crystal, symmetry, case, method, a [Å], cell parameter along the b axis [Å], c [Å], average distance from the dopant site to its 2 nearest neighbors [Å], lattice volume change on a per-atom basis [%]
scandium hafnium zirconium nitride ScHfZr2N, P2/m, "Ti substitutional on Zr, 1 in 12", r2SCAN, 4.430, 4.633, 4.535, 2.134, -1.150